Calculated properties

La2CoPdGe2N2 (P-4m2)
functional: PET-OMat-S (machine-learned potential)
energy of mixing from LaPdGeN and LaCoGeN in the P4/nmm structure: 19.98 meV/atom